Simulation summary

ZrNi4Sn in No. 216 was studied in r²SCAN, where its density of electronic states g(E) within roughly 0.4 eV on either side of the Fermi level equals 0.833 states/eV per atom.